When Al on Hf's site next to Ta on Hf's site in monoclinic HfO2 [P21/c] (charge +1, spin 1/2, about C1 symmetry, nucleus: Al with 6 O at 1.84 to 2.10 Å, part of the defect, 2.08 Å from the atom with the most spin) is calculated with PBEsol on HSE06 geometries (remark: a lower, rearranged state exists), the net spin on the atom (in its Voronoi cell) is -0.006 electrons.